DFT results

We ran r²SCAN on Na2HfO3 in C2/m and found that its energy of formation is -2.8 eV per atom.
When Ba2CrMnO6 in R-3m is calculated with r²SCAN, the density is 6.27 g/cm³, the energy above competing phases is 49 meV/atom, the cohesive energy is 5.39 eV/atom and the states at Fermi level is 0.26 per eV per atom.